First-principles data

We ran PET-OMat-S (machine-learned potential) on RhAgIr6 in P4/mmm and found that its lowest q = 0 optical phonon frequency ν_opt (minus sign if imaginary) is 81.71 cm^-1. We ran PBEsol on SrAl2PtO6 in R-3 and found that its lowest q = 0 optical phonon frequency ν_opt (minus sign if imaginary) is 93.70 cm^-1, its photon energy at which the absorption coefficient reaches 10 μm⁻¹ is 4.190 eV, its reflectance at 589 nm is 13.52 %, its real part of the complex refractive index at 589 nm is 2.163, its extinction coefficient κ (λ = 589 nm) is 0.000 and its real part of the complex refractive index at 193 nm is 1.132. When C8H8BrNO2 in P21 (external pressure of 4 GPa) is calculated with MACE-MPA-0+D3(BJ) (machine-learned potential), the lowest q = 0 optical phonon frequency ν_opt (minus sign if imaginary) is 18.64 cm^-1. We ran PBEsol on VFeGa in I4mm and found that its lowest q = 0 optical phonon frequency ν_opt (minus sign if imaginary) is 209.2 cm^-1. When Sr2Ag2TiSe5 in C2/m is calculated with SevenNet-l3i5 (machine-learned potential), the lowest q = 0 optical phonon frequency ν_opt (minus sign if imaginary) is -95.51 cm^-1. We ran PBEsol on Mn2Zr2CSi2 in I4/mmm and found that its lowest q = 0 optical phonon frequency ν_opt (minus sign if imaginary) is 137.1 cm^-1. We ran r2SCAN+D3(BJ) on AsSeCl in P21/m and found that its lowest q = 0 optical phonon frequency ν_opt (minus sign if imaginary) is 24.60 cm^-1, its photon energy at which the absorption coefficient reaches 10 μm⁻¹ is 2.373 eV, its reflectance at 589 nm is 33.04 %, its real part of the complex refractive index at 589 nm is 3.684, its extinction coefficient κ (λ = 589 nm) is 0.259 and its real part of the complex refractive index at 193 nm is 0.833. When C13H9NSe in P212121 is calculated with HSE06+D3(BJ), the lowest q = 0 optical phonon frequency ν_opt (minus sign if imaginary) is 18.64 cm^-1. We ran MACE-MPA-0+D3(BJ) (machine-learned potential) on ScInTe3 in Cmc21 and found that its lowest q = 0 optical phonon frequency ν_opt (minus sign if imaginary) is 31.06 cm^-1. When Ta3Si5C8 in P3m1 is calculated with PET-OMat-S (machine-learned potential), the lowest q = 0 optical phonon frequency ν_opt (minus sign if imaginary) is 42.85 cm^-1. When MgCu2I4 in I-42m is calculated with GFN1-xTB (tight binding), the lowest q = 0 optical phonon frequency ν_opt (minus sign if imaginary) is 55.10 cm^-1. We ran SevenNet-0+D3(BJ) (machine-learned potential) on Hf4O4TeS3 in I4mm and found that its lowest q = 0 optical phonon frequency ν_opt (minus sign if imaginary) is 74.69 cm^-1. We ran PET-OMat-S (machine-learned potential) on Pd2NiGa in P4/mmm and found that its lowest q = 0 optical phonon frequency ν_opt (minus sign if imaginary) is 101.4 cm^-1. We ran PBEsol on CuIn5S4Se4 in P-42m and found that its lowest q = 0 optical phonon frequency ν_opt (minus sign if imaginary) is 42.42 cm^-1. We ran PBEsol on Ru6CoSi7 in P4/mmm and found that its lowest q = 0 optical phonon frequency ν_opt (minus sign if imaginary) is 51.49 cm^-1. We ran MACE-MPA-0 (machine-learned potential) on Sc3CoAl in P63/mmc and found that its lowest q = 0 optical phonon frequency ν_opt (minus sign if imaginary) is -47.15 cm^-1.